Task: estimate the r2SCAN+rVV10 result for Ge1 Sb2 Sc2 Te7 (#164) (remark: without LO-TO splitting).
Answer: highest optical phonon frequency at Γ 242 cm⁻¹

Q: What does rVV10 give for Nb3 Se2 Te4 (#156) (remark: without LO-TO splitting)?
A: The highest optical phonon frequency at Γ is 258 cm⁻¹.

Task: estimate the PBEsol result for Ga1 Hf4 Si1 (#97) (remark: without LO-TO splitting).
Answer: highest optical phonon frequency at Γ 315 cm⁻¹

Task: estimate the r2SCAN result for Hf5Ru3 (P4/mmm) (remark: without LO-TO splitting).
Answer: highest optical phonon frequency at Γ 209 cm⁻¹

Task: estimate the PET-OMat-S (machine-learned potential) result for LaPd2Al (R-3m) (remark: without LO-TO splitting).
Answer: highest optical phonon frequency at Γ 272 cm⁻¹

Q: What does HSE06 give for Ba2 O8 Sn3 (#12) (biaxial ε_∥ = -1.5%, (001) plane) (remark: without LO-TO splitting)?
A: The highest optical phonon frequency at Γ is 632 cm⁻¹.

Q: What does PBEsol give for Mg1 Se2 Te1 Zn2 (#44) (remark: without LO-TO splitting)?
A: The highest optical phonon frequency at Γ is 279 cm⁻¹.

Q: What does rev-vdW-DF2 give for H1 N1 Ti1 (#216) (fixed ZrNH cell) (remark: without LO-TO splitting)?
A: The highest optical phonon frequency at Γ is 861 cm⁻¹.

Task: estimate the HSE06 result for Cl6 Cs1 Cu2 Rh1 (#148) (6 GPa) (remark: without LO-TO splitting).
Answer: highest optical phonon frequency at Γ 356 cm⁻¹

Task: estimate the HISS result for 4H-Ag (#194) (uniaxial strain ε = +2.4% along [11-20]) (remark: without LO-TO splitting).
Answer: highest optical phonon frequency at Γ 153 cm⁻¹

Task: estimate the PBEsol result for Ge5SSe3Te (R3m) (+1% biaxial strain in the (0001) plane) (remark: without LO-TO splitting).
Answer: highest optical phonon frequency at Γ 229 cm⁻¹

Q: What does HSE06 give for Sc3CoAl3Ge2 (P-62m) (remark: without LO-TO splitting)?
A: The highest optical phonon frequency at Γ is 387 cm⁻¹.